DFT results

Formula	Space group	Theory	Remark	Average electron effective mass [m0]
Na2Li2Cd2Se3S	C2	r²SCAN	-	0.19
rhombohedral SrTiF$_{6}$	R$\bar{3}$m	TASK	doubtful	6.79
monoclinic Li$_{2}$Ga$_{2}$STe$_{3}$	C2	PBEsol	-	0.44
K2ZnSiTe4	I-42m	N12	-	0.37
Cd2Si2P3As	C2	HSE06	-	0.33
rhombohedral Hg$_{4}$MgS$_{4}$Se	R3m	HISS	-	0.11
orthorhombic KAuH$_{2}$	Immm	MS1	-	0.37
triclinic Hf$_{2}$ZrTiS$_{4}$Se$_{4}$	P1	SCAN+rVV10	doubtful	0.61
cubic Ba$_{2}$TiPdO$_{6}$	Fm$\bar{3}$m	HLE17	doubtful	0.32
triclinic MgZn$_{3}$Si$_{4}$As$_{8}$	P1	mTASK	-	0.33
rhombohedral GaAl$_{6}$As$_{7}$	R3m	PBEsol	doubtful	0.32
HfTiN2O	I4mm	LDA	doubtful	0.29